[PBE] SbPS4 (antimony thiophosphate) (I41): computed lowest direct bandgap = 1.10 eV
[HSE06] WOBr3 (P42/mnm): computed lowest direct bandgap = 1.02 eV
[r2SCANh] chalcopyrite beryllium silicon nitride: computed lowest direct bandgap = 4.93 eV, calculated density = 3.27 g cm⁻³, formation energy ΔEcp relative to the most competing phases = -141 meV/atom; vs lab value: BeSiN2 (wurtzite, P63mc): density 3.24 g/cm³ (X-ray density)
[HSE06] alpha-lead difluoride: computed lowest direct bandgap = 5.39 eV; vs lab value: PbF2 (CaF2 type, Fm-3m): band gap 5.0 eV (approximate)